PBEsol+DMFT at 600 K with a fixed double counting run on η-carbide W3Fe3C, double counting: fixed, kelvin: 600 finished: proportion of states on the magnetic ions at the poorer edge of the DMFT band gap, defined as 0 if the gap is absent or set by a broad band = 0.0 %